{"formula": "PtSrRa2O6", "sg": "Fm-3m, #225", "case": "radium-site lutetium (Lu_Ra), 1 in 8", "xc": "r2SCAN", "near-Fermi-level density of states (DOS, window half-width ≈ 0.4 eV) [states/eV per atom]": 0.625}
{"formula": "hexagonal pentatitanium trisilicide", "xc": "r2SCAN+D3(BJ)-ATM", "near-Fermi-level density of states (DOS, window half-width ≈ 0.4 eV) [states/eV per atom]": 0.626}
{"formula": "Pd3S", "sg": "Cmcm, #63", "case": "palladium-site cadmium (Cd_Pd) (10-fold site), 1 in 24", "xc": "optB88-vdW", "near-Fermi-level density of states (DOS, window half-width ≈ 0.4 eV) [states/eV per atom]": 0.544}
{"formula": "GaCa5Ge2", "sg": "I4/mcm, #140", "case": "gallium-site indium (In_Ga), 1 in 4", "xc": "r2SCAN+SOC", "remark": "doubtful: the average over energy may be far from the value at the Fermi level itself, and can even change the other way", "near-Fermi-level density of states (DOS, window half-width ≈ 0.4 eV) [states/eV per atom]": 0.589}
{"formula": "Zn4Au11Pt", "sg": "R3m, #160", "xc": "LDA", "remark": "doubtful", "near-Fermi-level density of states (DOS, window half-width ≈ 0.4 eV) [states/eV per atom]": 0.349}
{"formula": "SnCu2", "sg": "P4/nmm, #129", "xc": "HISS", "remark": "doubtful", "near-Fermi-level density of states (DOS, window half-width ≈ 0.4 eV) [states/eV per atom]": 0.248}
{"formula": "Ti3Hf4C2N5", "sg": "R3m, #160", "case": "hafnium-site bismuth (Bi_Hf) (site 2 of 4), 25% Bi", "xc": "rev-vdW-DF2", "near-Fermi-level density of states (DOS, window half-width ≈ 0.4 eV) [states/eV per atom]": 0.258}
{"formula": "PdTa2Se6", "sg": "C2/m, #12", "case": "selenium-site sulfur (S_Se) (site 2 of 3), 1 in 18", "xc": "rVV10", "near-Fermi-level density of states (DOS, window half-width ≈ 0.4 eV) [states/eV per atom]": 0.195}
{"formula": "Ga2Zn2Au2Ca", "sg": "R-3m, #166", "xc": "PBEsol", "near-Fermi-level density of states (DOS, window half-width ≈ 0.4 eV) [states/eV per atom]": 0.365}
{"formula": "Ca2SnBi4", "sg": "I4/mmm", "case": "neutral Bi vacancy, 28-atom cell", "xc": "r2SCAN", "near-Fermi-level density of states (DOS, window half-width ≈ 0.4 eV) [states/eV per atom]": 0.451}
{"formula": "Ag3Cu2Al5", "sg": "Cm", "xc": "PBEsol", "near-Fermi-level density of states (DOS, window half-width ≈ 0.4 eV) [states/eV per atom]": 0.270}
{"formula": "Sr4PtAg", "sg": "P4/mmm", "case": "neutral Pt interstitial, 24-atom cell", "xc": "PBEsol", "near-Fermi-level density of states (DOS, window half-width ≈ 0.4 eV) [states/eV per atom]": 0.586}
{"formula": "rhombohedral perovskite CuLaO3", "case": "copper-site niobium (Nb_Cu), 1 in 8", "xc": "HSE06", "remark": "doubtful: a missing or small moment may come from starting with too little spin, or none", "near-Fermi-level density of states (DOS, window half-width ≈ 0.4 eV) [states/eV per atom]": 0.069}
{"formula": "Ga4CuPt2Ba", "sg": "R-3m, #166", "case": "neutral platinum antisite on the gallium site (Pt_Ga) (10-fold site), 32-atom cell", "xc": "HSE06", "near-Fermi-level density of states (DOS, window half-width ≈ 0.4 eV) [states/eV per atom]": 0.326}
{"formula": "GaNiCr4S8", "sg": "F-43m, #216", "case": "neutral nickel antisite on the chromium site (Ni_Cr), 28-atom cell", "xc": "r2SCAN", "remark": "doubtful", "near-Fermi-level density of states (DOS, window half-width ≈ 0.4 eV) [states/eV per atom]": 0.182, "spin polarization around the Fermi energy [%]": 11.83, "net magnetic moment of the simulation cell (spin only) [μ_B]": 22.07, "largest atomic spin magnetic moment [μ_B]": 2.903}
{"formula": "barium cuprate", "sg": "P3121, #152", "case": "neutral native oxygen interstitial (O_i), 36-atom cell", "xc": "HSE06", "near-Fermi-level density of states (DOS, window half-width ≈ 0.4 eV) [states/eV per atom]": 0.215}
{"formula": "Zr6AlTe2", "sg": "P31m", "case": "P substituting for Te, 1 in 6", "xc": "r2SCAN", "near-Fermi-level density of states (DOS, window half-width ≈ 0.4 eV) [states/eV per atom]": 0.646}
{"formula": "ordered Sr0.25Ca0.75Au", "sg": "P4/mmm, #123", "case": "neutral native calcium interstitial (Ca_i), 32-atom cell", "xc": "LDA", "near-Fermi-level density of states (DOS, window half-width ≈ 0.4 eV) [states/eV per atom]": 0.625}
{"formula": "Ga2Pu", "sg": "Fd-3m, #227", "xc": "LDA", "near-Fermi-level density of states (DOS, window half-width ≈ 0.4 eV) [states/eV per atom]": 1.786, "spin polarization around the Fermi energy [%]": 74.02, "largest atomic spin magnetic moment [μ_B]": 5.025}
{"formula": "GaRh3Y2Ge4", "sg": "P-4m2, #115", "case": "gallium-site indium (In_Ga), 1 in 4", "xc": "HISS", "near-Fermi-level density of states (DOS, window half-width ≈ 0.4 eV) [states/eV per atom]": 0.329}
{"formula": "Ca3Pd7Ag2", "sg": "C2/m", "case": "neutral Pd vacancy (6-fold site), 36-atom cell", "xc": "r2SCAN", "near-Fermi-level density of states (DOS, window half-width ≈ 0.4 eV) [states/eV per atom]": 0.389}
{"formula": "AlV8Nb3", "sg": "P3m1, #156", "case": "neutral aluminum antisite on the niobium site (Al_Nb) (next to 1 Al, 3 Nb and 12 V), 36-atom cell", "xc": "PBEsol", "near-Fermi-level density of states (DOS, window half-width ≈ 0.4 eV) [states/eV per atom]": 1.165}
{"formula": "Mg11InY16Ga4", "sg": "I4/mmm", "xc": "rev-vdW-DF2", "near-Fermi-level density of states (DOS, window half-width ≈ 0.4 eV) [states/eV per atom]": 0.890}
{"formula": "NbW4CN4", "sg": "P3m1", "xc": "HSEsol", "near-Fermi-level density of states (DOS, window half-width ≈ 0.4 eV) [states/eV per atom]": 0.314}